Calculated properties

With r2SCAN, we obtain for an O atom (neighbours Ga at 1.79 Å (which has 4 O), In at 2.06 Å (4 O), In at 2.19 Å (6 O); 2.96 Å from the defect) at an O vacancy (charge +1; the missing O was bonded to 1 In and 2 Ga; nearest metals Ga at 2.0 Å, In at 2.0 Å, Ga at 2.5 Å, Ga at 3.0 Å and Ga at 3.4 Å) in amorphous In-Ga oxide (In:Ga = 1:2) (remark: a learned potential made the glass; this form is never the stable one in HSE06) an integrated s spin density within the atom's PAW sphere of 0.007 electrons and a p-electron spin moment of the atom within its PAW sphere of 0.048 electrons.
Calculations on an In atom (neighbours O at 2.08, 2.12, 2.13, 2.16 and 2.19 Å; nearest metal In at 3.07 Å; 2.2 Å from the defect) at an O vacancy (charge +1; the missing O was bonded to 2 In and 1 Ga; nearest metals In at 1.8 Å, In at 2.2 Å, Ga at 2.8 Å, In at 3.2 Å and In at 3.5 Å) in a-InGaZnO (In:Ga:Zn = 10:1:1) with r2SCAN (remark: a learned potential made the glass; it may ionize in a larger cell; this form is never the stable one in HSE06) yield an integrated s spin density within the atom's PAW sphere of 0.004 electrons, a p-electron spin moment of the atom within its PAW sphere of 0.006 electrons and a d-projected spin population within the atomic PAW sphere of 0.005 electrons.
With LAK on r2SCAN geometries, we obtain for a Zn atom (neighbours O at 1.95, 1.96 and 2.20 Å; H at 1.56 Å; nearest metal Zn at 2.73 Å; 1.56 Å from the defect) at an O vacancy holding one H (charge 0; as H on metal; the missing O was bonded to 1 Ga and 3 Zn; nearest metals Zn at 1.5 Å, Zn at 1.9 Å, Zn at 2.3 Å, Ga at 2.5 Å and In at 3.6 Å) in a-InGaZnO (In:Ga:Zn = 1:3:6) (remark: a learned potential made the glass; it may ionize in a larger cell; this form is never the stable one in HSE06) an integrated s spin density within the atom's PAW sphere of 0.016 electrons, a p-electron spin moment of the atom within its PAW sphere of 0.012 electrons and a d-projected spin population within the atomic PAW sphere of 0.001 electrons.
With LAK on r2SCAN geometries, we obtain for an H atom (neighbours Zn at 1.61 Å (which has 3 O), Zn at 1.66 Å (2 O); nearest O at 2.56 and 2.63 Å) at an O vacancy holding one H (charge 0; as H on metal; the missing O was bonded to 1 In and 3 Zn; nearest metals Zn at 1.6 Å, In at 2.1 Å, Zn at 2.1 Å, Zn at 2.1 Å and Zn at 3.1 Å) in a-InZnO (In:Zn = 1:3) (remark: a learned potential made the glass; it may ionize in a larger cell; this form is never the stable one in HSE06) an integrated s spin density within the atom's PAW sphere of 0.039 electrons.
With r2SCAN, we obtain for an In atom (neighbours O at 2.10, 2.14 and 2.17 Å; nearest metal Ga at 2.96 Å; 1.73 Å from the defect) with the most spin in its sphere at an O vacancy holding one H (charge 0; as H on metal; the missing O was bonded to 2 In and 1 Ga; nearest metals Ga at 1.6 Å, In at 1.7 Å, Ga at 3.3 Å, In at 3.4 Å and Zn at 3.5 Å) in a-InGaZnO (In:Ga:Zn = 2:1:2) (remark: a learned potential made the glass; it may ionize in a larger cell; this form is never the stable one in HSE06) an integrated s spin density within the atom's PAW sphere of 0.191 electrons, a p-electron spin moment of the atom within its PAW sphere of 0.090 electrons and a d-projected spin population within the atomic PAW sphere of -0.002 electrons.
Calculations on an O atom (neighbours Zn at 1.90 Å (which has 4 O), Zn at 1.95 Å (4 O), In at 2.00 Å (4 O); 2.76 Å from the defect) at an O vacancy holding one H (charge 0; as H on metal; the missing O was bonded to 3 In; nearest metals In at 2.0 Å, In at 2.0 Å, In at 2.3 Å, Zn at 2.8 Å and Zn at 3.0 Å) in amorphous In-Ga-Zn oxide (In:Ga:Zn = 4:2:3) with HSE06 on r2SCAN geometries (remark: a learned potential made the glass; it may ionize in a larger cell; this form is never the stable one in HSE06) yield an integrated s spin density within the atom's PAW sphere of 0.004 electrons and a p-electron spin moment of the atom within its PAW sphere of 0.064 electrons.
Calculations on an O atom (neighbours Ga at 1.77 Å (which has 3 O), Ga at 1.93 Å (5 O), Ga at 2.08 Å (5 O); 2.64 Å from the defect) at an O vacancy (charge +1; the missing O was bonded to 2 Ga and 1 Zn; nearest metals Ga at 1.7 Å, Ga at 1.7 Å, Zn at 2.1 Å, Zn at 3.6 Å and Zn at 3.8 Å) in a-GaZnO (Ga:Zn = 2:1) with HSE06 on r2SCAN geometries (remark: a learned potential made the glass; this form is never the stable one in HSE06) yield an integrated s spin density within the atom's PAW sphere of 0.003 electrons and a p-electron spin moment of the atom within its PAW sphere of 0.064 electrons.
With HSE06 on r2SCAN geometries, we obtain for a Ga atom (neighbours O at 1.86, 1.90, 1.92, 1.97 and 1.99 Å; nearest metal Ga at 2.95 Å; 3.68 Å from the defect) at an O vacancy holding one H (charge 0; as H on metal; the missing O was bonded to 3 Ga; nearest metals Ga at 1.9 Å, Ga at 2.2 Å, Ga at 2.3 Å, Ga at 3.0 Å and Ga at 3.5 Å) in amorphous Ga2O3 (remark: a learned potential made the glass; this form is never the stable one in HSE06) an integrated s spin density within the atom's PAW sphere of 0.002 electrons, a p-electron spin moment of the atom within its PAW sphere of 0.002 electrons and a d-projected spin population within the atomic PAW sphere of 0.001 electrons.
With LAK on r2SCAN geometries, we obtain for an O atom (neighbours Ga at 1.94 Å (which has 3 O), In at 2.11 Å (5 O), In at 2.20 Å (5 O), In at 2.28 Å (6 O); 3.57 Å from the defect) at an O vacancy holding one H (charge 0; as H on metal; the missing O was bonded to 2 In and 1 Ga; nearest metals Ga at 1.9 Å, In at 2.3 Å, Zn at 2.7 Å, In at 2.7 Å and In at 3.6 Å) in amorphous InGaZnO4 (cooled at 270 K/ps) (remark: a learned potential made the glass; it may ionize in a larger cell; this form is never the stable one in HSE06) an integrated s spin density within the atom's PAW sphere of 0.008 electrons and a p-electron spin moment of the atom within its PAW sphere of 0.048 electrons.
Calculations on a Ga atom (neighbours O at 1.80, 1.85, 1.98 and 2.07 Å; nearest metal Ga at 2.73 Å; 4.94 Å from the defect) at an O vacancy (charge +1; the missing O was bonded to 3 Ga; nearest metals Ga at 2.1 Å, Ga at 2.5 Å, Ga at 2.6 Å, Zn at 2.7 Å and Ga at 3.5 Å) in a-InGaZnO (In:Ga:Zn = 1:3:2) with LAK on r2SCAN geometries (remark: a learned potential made the glass; this form is never the stable one in HSE06) yield an integrated s spin density within the atom's PAW sphere of 0.025 electrons, a p-electron spin moment of the atom within its PAW sphere of 0.049 electrons and a d-projected spin population within the atomic PAW sphere of 0.015 electrons.
With r2SCAN, we obtain for a Ga atom (neighbours O at 1.82, 1.83 and 1.84 Å; nearest metal Ga at 2.80 Å; 1.68 Å from the defect) at an O vacancy with one H 2.5 Å away (charge 0; as H on metal; the missing O was bonded to 2 Ga and 1 Zn; the metals nearest to the vacant site are Ga at 1.7 Å, Ga at 1.8 Å, Zn at 2.4 Å, Ga at 2.9 Å and Ga at 3.1 Å) in a-GaZnO (Ga:Zn = 5:1) (remark: a learned potential made the glass; this form is never the stable one in HSE06) an integrated s spin density within the atom's PAW sphere of 0.029 electrons, a p-electron spin moment of the atom within its PAW sphere of 0.069 electrons and a d-projected spin population within the atomic PAW sphere of 0.021 electrons.
With r2SCAN, we obtain for an In atom (neighbours O at 2.01, 2.08, 2.24 and 2.30 Å; nearest metal Ga at 2.82 Å; 2.66 Å from the defect) with the most spin in its sphere at an O vacancy holding one H (charge 0; as H on metal; the missing O was bonded to 1 In and 2 Ga; nearest metals Ga at 2.0 Å, Ga at 2.3 Å, In at 2.4 Å, In at 2.7 Å and In at 3.5 Å) in a-InGaO (In:Ga = 1:1) (remark: a learned potential made the glass; this form is never the stable one in HSE06) an integrated s spin density within the atom's PAW sphere of 0.091 electrons, a p-electron spin moment of the atom within its PAW sphere of 0.075 electrons and a d-projected spin population within the atomic PAW sphere of 0.012 electrons.